Calculated properties

When Sc2SeTe2 (R3m) (+2.4% biaxial strain in the (0001) plane) is calculated with r2SCAN+rVV10, the volume is 28.9 Å³/atom.
We ran GGA-PBEsol on LiMgAl₄ intermetallic (F4̄3m) and found that its density is 2.092 g/cm³, its mean distance to the nearest neighbour is 2.845 Å, its lattice constant a is 7.617 Å and its mean distance from the Li site to its 16 nearest neighbours is 3.193 Å.
When Sc₅Pt₄Sn intermetallic (P4/mmm) (+2.4% uniaxial strain along [100]) is calculated with GGA-PBEsol, the density of states within about 0.2 eV of the Fermi level is 0.658 states/eV per atom.
When the cesium actinium telluride CsAcTe₂ (P6₃/mmc) is calculated with r²SCAN, the elastic Debye temperature is 143.3 K.
We ran PET-MAD-S 1.6 (machine-learned potential) on Sr₂PdCd intermetallic (P4/mmm) and found that its lowest optical phonon at the zone centre (negative if imaginary) is 70.42 cm⁻¹.
We ran r²SCAN on ilmenite-type magnesium metagermanate (-1% uniaxial strain along [0001]) and found that its hole mass (harmonic mean over directions) is 2.110 m_e, its energy relative to the unstrained cell is 1.006 meV/atom and its uniaxial stress, positive in tension is -2.947 GPa.
When the strontium tin selenide SrSn₂Se₃ (Immm) is calculated with DFT-LDA, the volume is 26.9 Å³/atom.
We ran DFT-LDA on Mo3CrAl2C2 (P3m1) and found that its theoretical band gap is 0.00 eV.